First-principles data

alpha-ferrous sulfate by LDA+U → total magnetic moment per atom 0.67 μB per atom
Sn2KCsP2 in P3m1, m/n superlattice, m = 1, n = 1 by hybrid DFT (HSE06) → theoretical E_g 1.16 eV
MoTiN2 in P-6m2 by PET-OMat-S (machine-learned potential) → average volume per atom 9.9 Å^3/atom
PtTe2, sheet by PET-OMat-S (machine-learned potential) (remark: doubtful: it includes the strain energy of another functional's geometry) → formation energy from the elements -0.39 eV/atom
PdPtAs4 in C2, 2 + 2 superlattice by DFT (PBE) (remark: doubtful: it includes the strain energy of another functional's geometry) → formation energy from the elements -0.30 eV/atom
AgNaSe in P4/mmm, m/n superlattice, m = 2, n = 2 by SevenNet-l3i5 (machine-learned potential) → average volume per atom 24.3 Å^3/atom
SnTaC2 in P3m1, m/n superlattice, m = 4, n = 4 by SevenNet-0 (machine-learned potential) → average volume per atom 15.2 Å^3/atom
CuLiClBr in Pm, m/n superlattice, m = 1, n = 1 by PET-OMat-S (machine-learned potential) → bulk modulus 32 GPa
WSe2, sheet, two layers, parallel, Se over W by r2SCAN+rVV10 (remark: doubtful) → ionization energy 5.25 eV
SnZrS3Te in P1, m/n superlattice, m = 1, n = 1 by PET-OMAD-S (machine-learned potential) → Debye temperature (elastic) 133.8 K
GaTe (gallium telluride), two-dimensional structure, 2L, θ = 180°, Te-over-hollow registry by PBE+D3 → EA 3.96 eV
WO2 (tungsten dioxide), two-dimensional structure, two monolayers stacked with a 180° twist, oxygen above tungsten by rev-vdW-DF2 → adhesion energy between the two layers 0.297 J/m^2